{"formula": "the first intermediate in the aqueous cleavage of the Si-F bond of Si(OSiH3)3-F (a cluster model of fluorinated SiO2) by water (helped by NH4⁺)", "case": "3 further explicit waters, etchant at 1 mol/L, associative path; at this point: adduct", "xc": "B3LYP-D4/C-PCM", "Si-F distance (bond to the leaving group) [Å]": 1.727}
{"formula": "gaseous SiF4(C2H4)", "xc": "PBE0-D3(BJ)", "Si-F distance (centre to ligand) [Å]": 1.564, "Si-C distance (centre to ligand) [Å]": 3.629, "intrinsic atomic orbital charge on the central Si [e]": 2.16, "Bader charge on the central Si [e]": 3.35}